Calculated properties

AgIn5Ni2Pd2 (P3m1), (11-20) slab, thickness t = 4.4 Å / r2SCAN+rVV10 / WF: 4.5 eV